DFT results

Within PBE, In4As3P in P-43m is found to have an average volume per atom of 29 Å³/atom.
KGeI3 in Pm-3m was studied in r²SCAN, where its average volume per atom equals 41 Å³/atom.